First-principles data

TiHf2C2N (space group I4mm, No. 107) (-1.5% uniaxial strain along [110]) was studied in PBEsol, where its mean lateral strain ε_lat equals 0.255 %.